Simulation summary

At the GFN1-xTB (tight binding) level, ZB gallium monoarsenide shows a Vickers hardness (empirical estimate) of 4.507 GPa, a longitudinal speed of sound in a polycrystal of 4.375 km/s, a transverse speed of sound in a polycrystal of 2.446 km/s and an elastic Debye temperature of 280.7 K. Experimentally, it has a Knoop hardness of 750 kgf/mm² (50 g load), a longitudinal speed of sound of 5.09 km/s (298 K), a transverse speed of sound of 3.35 km/s (300 K) and a Debye temperature of 344 K (cubic).
At the DFT-PBE level, diamond-cubic Ge [Fd-3m] shows a Vickers hardness (empirical estimate) of 6.614 GPa, a longitudinal speed of sound in a polycrystal of 4.865 km/s, a transverse speed of sound in a polycrystal of 2.952 km/s and an elastic Debye temperature of 336.7 K. In the lab, it shows a microindentation hardness of 7.85 GPa (single crystal), a longitudinal speed of sound of 5.18 km/s (293 K), a transverse speed of sound of 3.26 km/s and a Debye temperature of 378 K (diamond, 0 K).
According to DFT-PBEsol, cubic gallium(III) antimonide has a Vickers hardness (empirical estimate) of 4.605 GPa, a longitudinal speed of sound in a polycrystal of 4.052 km/s, a transverse speed of sound in a polycrystal of 2.340 km/s and an elastic Debye temperature of 253.1 K. Experimentally, it has a Knoop hardness of 450 kgf/mm² (300 K), a longitudinal speed of sound of 4.3 km/s, a transverse speed of sound of 2.52 km/s and a Debye temperature of 265 K.